With DFT-HSE06, we obtain for Ta substituting for Ca in Ba2CaRuO6 [Fm-3m] (1 in 4) (remark: not the ground state) an energy of substitution of -6.6 eV.

Calculations on ZnS [P3m1] with r²SCANh yield a computed maximum bandgap in the neighbourhood of the Fermi energy of 3.414 eV and a computed energy gap between occupied and unoccupied states of 3.414 eV. Measurements on ZnS (phase not stated) find a band gap of 3.66 eV (direct, bulk).

With DFT-HSE06, we obtain for Ge(Cd) in CdIn2O4 [I41/amd] (1 in 4) (remark: doubtful) a computed maximum bandgap in the neighbourhood of the Fermi energy of 1.077 eV.

With HSEsol, we obtain for neutral Sb(Ge) in Sr5Ge2Sb [Fmmm] (32-atom cell) a mean density of states in a window of roughly ±0.4 eV centred on E_F of 0.281 states/eV per atom.

With DFT-PBEsol, we obtain for the FrMnBr3 (10-10) surface [P63/mmc] (6.6 Å film) (remark: not the ground state) an ionization potential (IP) of 4.4 eV.

Calculations on BaAg2GeS4 [I222] with DFT (LDA) yield a computed direct band gap of 0.944 eV.

Calculations on W(Te) in α-TeO2 [P41212] (1 in 8) with DFT-HSE06 yield a unit-cell parameter a of 4.964 angstrom, a unit-cell edge length c of 7.197 angstrom, an average nearest-neighbor distance at the 4-coordinate dopant site of 1.988 angstrom and a volume change per atom of -3.811 %.

With r²SCAN+D3(BJ), we obtain for HfNbSn2S8 [P3m1] a unit-cell parameter a of 3.585 angstrom and a unit-cell edge length c of 23.83 angstrom.